First-principles data

Within r²SCAN ΔSCF on r²SCAN+rVV10 geometries, a surface Ge atom (bonded to 3 Ge, and to Cl of the adsorbate; 0.5 Å below the adsorbate-free surface's top heavy atom) beside reacted SiH3Cl (split into SiH3 (on Ge) and Cl (on Ge)) on p(2×2) asymmetric-dimer reconstruction of clean Ge(100) (coverage 0.78 × 10¹⁴ cm⁻²) (remark: its lab check passed, but had no case like this; a 3p hole stands in for the 3d one; other products may be lower) is found to have a Ge 3d5/2 BE (vs. E_vac of the adsorbate-free surface, one-point calibration to experiment) of 34.25 eV, a binding energy offset of the germanium 3d5/2 photoemission peak from the substrate's own peak of 0.45 eV, an initial-state Ge 3d5/2 chemical shift referenced to the substrate signal of 0.24 eV and a Ge 3d5/2 core-level shift from the substrate line (final-state part only) of 0.21 eV.
Within r²SCAN ΔSCF on r²SCAN+rVV10 geometries, a surface Ge atom (bonded to H and 2 Ge, and to In of the adsorbate; 0.1 Å above the adsorbate-free surface's top heavy atom) beside reacted InCl3 (inserted into a surface Ge-Si bond) on Si0.5Ge0.5(100)(2×1) surface with one hydrogen atom bonded to each end of every dimer (coverage 0.82 × 10¹⁴ cm⁻²) (remark: its lab check passed, but had no case like this; one random arrangement of the alloy; a 3p hole stands in for the 3d one; other products may be lower) is found to have a Ge 3d5/2 BE (vs. E_vac of the adsorbate-free surface, one-point calibration to experiment) of 33.80 eV, a binding energy offset of the germanium 3d5/2 photoemission peak from the substrate's own peak of 0.16 eV, an initial-state Ge 3d5/2 chemical shift referenced to the substrate signal of -0.01 eV and a Ge 3d5/2 core-level shift from the substrate line (final-state part only) of 0.17 eV.